Crystal  Space group  System  Theory  Result
alpha-Si3N4  P31c  interstitial Mn  r2SCAN  QTAIM charge of the Mn atom with the defect in the -3 charge state -0.08 e
magnesium aluminate spinel  Fd$\bar{3}$m  Mn dopant on a Mg site  r2SCAN  QTAIM charge of the Mn atom with the defect in the +3 charge state 2.02 e; QTAIM charge of the Mn atom with the defect in the +2 charge state 1.92 e; QTAIM charge of the Mn atom with the defect in the +1 charge state 1.77 e; QTAIM charge of the Mn atom with the defect in the 0 charge state 1.46 e